## a-TiO2 with a surface OH coverage of 4.1 per nm², inhibitor layer of (dimethylamino)trimethylsilane (bound by SiMe3(NMe2) + H* → SiC3H9* + C2H7N), 1.46 nm² cell
HSE06-D3(BJ)//r2SCAN+rVV10 results
remark: r2SCAN+rVV10 missed its lab check on layers' densities and losses; one patch of a glass that a learned potential made
θ_sat, until sites run out or further molecules gain over 0.7 eV less than the first: 3.4 molecules per nm²